First-principles data

With transition-state theory on HSE06-D3(BJ)//r²SCAN+rVV10, we obtain for the reaction O-SiHMe2* + O3 → O-SiMe2(OOOH)* (oxidant's insertion; following O-H* + SiH2Me2 → O-SiHMe2* + H2; the grafted Si is bonded to one O of the surface) on α-cristobalite SiO2(101) with 4.9 single silanols per nm² (1.63 nm² cell) (remark: not checked against measurements; one determinant describes ozone poorly) a common logarithm of the rate constant in s⁻¹ for the adsorbed reactant to cross the barrier at 300 °C of 10.6 and a common logarithm of the rate constant in s⁻¹ for the adsorbed reactant to cross the barrier at 400 °C of 10.8.
Calculations on N on O's site next to a vacancy of O in monoclinic HfO2 (P21/c) (on the O site with 4 Hf neighbours at a mean 2.20 Å and the O site with 3 Hf neighbours at a mean 2.08 Å, net spin 1 μB at charge 0 and 0 μB at charge -1, in a metastable form at charge -1) with HISS (remark: such values missed their lab check) yield a Franck–Condon shift d$_{FC}$ in charge state 0, from the geometry of charge state -1 of 1.10 eV, a Huang–Rhys factor S for relaxation in charge state 0 from the geometry of charge state -1 of 36, an effective vibrational quantum ħΩ at charge 0 along the generalized coordinate Q between charge states 0 and -1 of 25 meV, a Franck–Condon shift d$_{FC}$ in charge state -1, from the geometry of charge state 0 of 1.03 eV, a Huang–Rhys factor S for relaxation in charge state -1 from the geometry of charge state 0 of 34 and an effective vibrational quantum ħΩ at charge -1 along the generalized coordinate Q between charge states 0 and -1 of 24 meV.